Simulation summary

regular Si-Si bond with added 2 H near the interface of SiO₂ on Si₀.₅Ge₀.₅(001) strained to Si, in the Si₀.₅Ge₀.₅, 1.6 Å away from interface 1 / DFT-HSE06 (remark: one site in one model; includes a wider rearrangement of the stack; its depth differs with its charge; not checked against measurements) / binding energy (positive if bound) relative to 2 separate atoms of interstitial H 8.4 Å into the Si0.5Ge0.5 (Fermi level at the VBM of Si0.5Ge0.5): 2.46 eV / binding energy (positive if bound) relative to 2 separate atoms of interstitial H 8.4 Å into the Si0.5Ge0.5 (Fermi level at mid-gap of Si0.5Ge0.5): 2.66 eV / binding energy (positive if bound) relative to 2 separate atoms of interstitial H 8.4 Å into the Si0.5Ge0.5 (Fermi level at the CBM of Si0.5Ge0.5): 1.92 eV